Crystal; Space group; Theory; E_form [eV per atom]
IrSnO4; P21/c; r2SCAN+rVV10; -1.45